Simulation summary

* trigonal BaZnO₂(0001)/trigonal BaMg₂P₂(0001) interface: r²SCAN+rVV10 W_sep 1.86 J m-2, d_min (film–substrate) 1.88 Å, interface dipole -0.306 eV